Formula & Space group & System & Method & Magnetization M [Bohr magnetons per atom] \\
\hline
Nb2TiMoO8 & Pmmm, No. 47 & - & DFT-PBE & 0.11 \\
Ni$_6$Ga$_6$Sb & Immm & - & DFT-PBE & 0.00 \\
ReW3S8 & P-6m2, No. 187 & 0.5 GPa & DFT-PBE & 0.00 \\
MnNbP2 & P-3m1 & - & DFT-PBE & 0.44 \\